Crystal & Symmetry & Method & Remark & Directionally averaged hole effective mass (harmonic mean) [m_0] \\
\hline
cubic BaSrAlTaO₆ & F-43m & GGA-PBEsol & doubtful & 1.137 \\
trigonal Zn₆SeTe₅ & P3m1 & LDA & - & 0.222 \\
MgCd4SeTe4 & Imm2 & r²SCAN & - & 0.290 \\
rhombohedral BePb₄SSe₄ & R3m & r²SCAN & - & 0.630 \\